First-principles data

[PBE] epsilon-dititanium nitride, neutral nitrogen vacancy, titanium-rich, 24 atoms/cell: formation enthalpy = 0.25 eV
[vdW-DF2] B2 NiMn [Pm-3m], (110) surface, 8.1 Å film: DOS near E_F (about ±0.2 eV) = 0.560 states/eV per atom, spin polarization near E_F = -31.50 %, largest single-site spin moment (m_max) = 3.810 Bohr magnetons
[LDA] Hf3Sb2S3 [P-62m], (10-10) surface, 12.5 Å film: calculated bandgap energy = 0.00 eV
[r²SCAN+D3(BJ)] Al2PCl2Br [P2/m], zirconium substituting for aluminum (next to 2 Br, 1 Cl and 1 P), sublattice concentration 1/8: net spin magnetisation per cell = 1 Bohr magnetons, largest single-site spin moment (m_max) = 0.433 Bohr magnetons
[r²SCAN] R-phase bismuth ferrite (remark: not the ground state; doubtful: it includes the strain energy of another functional's geometry): formation energy = -1.45 eV/atom
[PBEsol] Fe2O3 (ferric oxide) [R-3c], neutral iron vacancy, 40-atom simulation cell: mean outward relaxation of the nearest neighbours around the defect = 0.078 angstrom, maximum host-atom displacement = 0.159 angstrom
[EAM (force field)] fcc copper, (110)-oriented surface, 3.8 Å thick: γ_surf = 1.50 J m⁻²; vs measured: Cu (Fm-3m): mean surface energy 1.725 J/m² (crystal-vapour)
[PBE] SrPbCl4, (11-20)-oriented slab, slab thickness ca. 8 Å, Miller indices {110} in the underlying cubic lattice, Ge substitution at the outermost Pb positions: mean NN distance = 2.860 angstrom, separation of the outermost nuclei along the surface normal = 4.859 angstrom, shortest interatomic distance between a substituted site and the remainder of the film = 2.593 angstrom